DFT results

Mo interstitial in a-Zn2SiO4, charge state +3, EF at midgap, averaged over the lowest-energy site of each cell by PBEsol on r2SCAN geometries (remark: not checked against measurements; a learned potential made the glass) -> formation energy in the Mo-rich limit (bulk Mo reference) 0.32 eV, E_sol vs. isolated Mo atom -6.79 eV
tetragonal CuAl2 (space group I4/mcm), Rh replacing Cu by RPBE on r2SCAN geometries (remark: not checked against measurements) -> solution energy of Rh relative to bulk Rh and bulk Cu -1.57 eV
Si interstitial in a-W2N, geometry-optimized from the largest cavities, site average by PBEsol on r2SCAN geometries (remark: not checked against measurements; a learned potential made the glass; the glass settled further at some sites) -> formation energy in the Si-rich limit (bulk Si reference) -0.05 eV
interstitial Sb atom in organosilicate glass (SiCOH) with CH3:Si = 1:1, charge state +1, EF at midgap, averaged over the lowest-energy site of each cell by r2SCAN+rVV10 on r2SCAN geometries (remark: not checked against measurements; the glass is a bond-switching model) -> formation energy in the Sb-rich limit (bulk Sb reference) 2.89 eV, E_sol vs. isolated Sb atom 0.10 eV
Cu interstitial in a-Y2O3, charge state -1, EF at midgap, averaged over the lowest-energy site of each cell by DD-PBE0 on r2SCAN geometries (remark: not checked against measurements; a learned potential made the glass; charge or spin leaves the guest in some cells; the glass settled further in some cells) -> E_sol vs. isolated Cu atom -0.26 eV
tetragonal Mo2N (space group I4_1/amd), Cu replacing N, element-rich limits at μi = μi(pure element) or where a vacancy formation energy reaches zero, other compounds neglected by optB86b-vdW on r2SCAN geometries (remark: not checked against measurements; the host's order may not be its lowest; the perfect host can distort, which makes this less sure) -> solution energy of Cu under Mo-rich conditions, relative to bulk Cu 4.12 eV, solution energy of Cu under N-rich conditions, relative to bulk Cu 4.62 eV
trigonal Nb2N (space group P-31m), Ru replacing Nb by RPBE on r2SCAN geometries (remark: not checked against measurements) -> solution energy of Ru relative to bulk Ru and bulk Nb 2.02 eV
amorphous AlN, one Kr atom, at one cell's lowest site, centred 0.79 Å from the nearest atom of the undisturbed glass, closest contact Kr to Al 2.55 Å by rev-vdW-DF2 on r2SCAN+rVV10 geometries (remark: not checked against measurements; a learned potential made the glass; bonds of the glass change) -> solution energy E_sol (gas-phase reference, negative = bound) 3.96 eV
cubic TaC (space group Fm-3m), Co replacing Ta, element-rich limits at μi = μi(pure element) or where a vacancy formation energy reaches zero, other compounds neglected by PBEsol on r2SCAN geometries (remark: not checked against measurements) -> solution energy of Co under Ta-rich conditions, relative to bulk Co 2.73 eV, solution energy of Co under C-rich conditions, relative to bulk Co 2.30 eV
orthorhombic TiSi (space group Pnma), V_Si–C complex, C coordinated by 7 Ti and 2 Si, vacancy formation energy included, C referenced to diamond and removed Si to elemental Si by r²SCAN (remark: not checked against measurements) -> energy of solution ΔE_sol (ZPE not included) 2.04 eV
cubic Mo (space group Im-3m), Cl interstitial, energetically favored site, chlorine surrounded by 4 Mo, supplied by HCl decomposition giving off H2 by r²SCAN (remark: not checked against measurements) -> energy of solution ΔE_sol (ZPE not included) 7.15 eV, solution energy E_sol including zero-point energy 7.18 eV
cubic Ir (space group Fm-3m), Cl interstitial, energetically favored site, chlorine surrounded by 4 Ir, supplied by HCl decomposition giving off H2 by PBEsol on rescaled r2SCAN geometries (remark: not checked against measurements; the small cell strains the interstitial, raising its energy) -> energy of solution ΔE_sol (ZPE not included) 9.19 eV, solution energy including r2SCAN zero-point energy 9.24 eV
glassy Si4O5N2, one Ne atom, at the minimum-energy site of one simulation cell, centre 2.74 Å from the closest atom of the guest-free glass, closest contact Ne···O = 2.77 Å by rev-vdW-DF2 on r2SCAN+rVV10 geometries (remark: not checked against measurements; a learned potential made the glass) -> solution energy E_sol (gas-phase reference, negative = bound) -0.07 eV
TiSi2 (space group Fddd), Br trapped at a vacancy of Si, Br next to 5 Ti and 9 Si, including the vacancy's formation, Br taken from HBr with release of H2, removed Si referred to the pure element by PBEsol on rescaled r2SCAN geometries (remark: not checked against measurements) -> energy of solution ΔE_sol (ZPE not included) 2.03 eV, solution energy including r2SCAN zero-point energy 2.03 eV
interstitial Pb in p-OSG (SiCOH), CH3/Si = 2/3, charge state +2, EF at midgap, averaged over the lowest-energy site of each cell by PBEsol on r2SCAN geometries (remark: not checked against measurements; the glass is a bond-switching model) -> formation energy in the Pb-rich limit (bulk Pb reference) 3.46 eV, E_sol vs. isolated Pb atom 0.11 eV
single Ru atom inserted into an organosilicate glass network (SiCOH) with a 2:3 ratio of methyl groups to Si atoms, charge state -1, EF at midgap, averaged over the lowest-energy site of each cell by r2SCAN+rVV10 on r2SCAN geometries (remark: not checked against measurements; the glass is a bond-switching model) -> formation energy in the Ru-rich limit (bulk Ru reference) 5.99 eV, E_sol vs. isolated Ru atom -0.68 eV
cubic RuAl (space group Pm-3m), Ag replacing Ru, element-rich limits at μi = μi(pure element) or where a vacancy formation energy reaches zero, other compounds neglected by optB86b-vdW on r2SCAN geometries (remark: not checked against measurements) -> solution energy of Ag under Ru-rich conditions, relative to bulk Ag 0.51 eV, solution energy of Ag under Al-rich conditions, relative to bulk Ag -0.74 eV
cubic CoAl (space group Pm-3m), V_Co–Cl complex, Cl adjacent to 8 Al and 5 Co, including the cost of creating the Co vacancy, relative to gas-phase Cl2 and pure cobalt by r²SCAN (remark: not checked against measurements; run without spin, though r2SCAN would give the crystal moments) -> energy of solution ΔE_sol (ZPE not included) 4.82 eV, solution energy E_sol including zero-point energy 4.84 eV
an extra Nb atom in amorphous Ta36Si14N50, relaxed from the largest voids, mean over sites by r²SCAN (remark: not checked against measurements; a learned potential made the glass; the glass settled further at some sites) -> formation energy in the Nb-rich limit (bulk Nb reference) -0.22 eV
Be interstitial in a-Si3N4, charge state +2, EF at midgap, averaged over the lowest-energy site of each cell by r²SCAN (remark: not checked against measurements; a learned potential made the glass; the guest binds to a flaw of the glass in some cells) -> formation energy in the Be-rich limit (bulk Be reference) -0.17 eV, E_sol vs. isolated Be atom -3.97 eV
an extra La atom in hydrogenated amorphous silicon nitride (SiN:H) with 20% H, charge 0, mean over cells' lowest sites by HSE06 on r2SCAN geometries (remark: not checked against measurements; the glass is a bond-switching model; charge or spin leaves the guest in some cells; the guest binds to a flaw of the glass in some cells) -> E_sol vs. isolated La atom -5.72 eV
organosilicate glass (SiCOH) with 25% of its bridges as Si-CH2-Si (Si32C16O48H32 model), one Ar atom, at the minimum-energy site of one simulation cell, centre 2.85 Å from the closest atom of the guest-free glass, closest contact Ar···H = 2.88 Å by r2SCAN on r2SCAN+rVV10 geometries (remark: not checked against measurements; the glass is a bond-switching model) -> solution energy E_sol (gas-phase reference, negative = bound) -0.05 eV
hydrogenated amorphous silicon carbonitride (SiCN:H) with 21% H (modelled as Si46N32C26H28), one H2O molecule, at one cell's lowest site, centred 1.9 Å from the nearest atom of the undisturbed glass, closest contact H to H 1.59 Å by r2SCAN on r2SCAN+rVV10 geometries (remark: not checked against measurements; the glass is a bond-switching model; for the intact gas, which may also react with the glass) -> solution energy E_sol (gas-phase reference, negative = bound) -0.35 eV
cubic Mo3Al (space group Pm-3n), Cl interstitial, most favorable position, Cl surrounded by 3 Mo and 2 Al atoms, supplied by HCl decomposition with H2 evolution by RPBE on rescaled r2SCAN geometries (remark: not checked against measurements) -> energy of solution ΔE_sol (ZPE not included) 7.34 eV, solution energy including r2SCAN zero-point energy 7.36 eV